Calculated properties

Calculations on the (11-20) face of NaAgClBr (R3m) (6.2 Å film) with GGA-PBE yield an electron affinity χ of 3.01 eV.

With GGA-PBEsol, we obtain for the (010) face of Pb5SSe2Te2 (R3m) (8.8 Å film) an electron affinity χ of 3.78 eV.

With GGA-PBE, we obtain for the (11-20) face of ZnHgTe2 (R3m) (6.8 Å film) an electron affinity χ of 4.08 eV.

With GGA-PBEsol, we obtain for the (11-20) face of rhombohedral GeTe (4.2 Å film) an electron affinity χ of 4.08 eV. In the lab, GeTe (R3m) shows an electron affinity of 4.2 eV (2e+20 carriers per cm³, from Al-Al2O3-GeTe junction, tunnelling).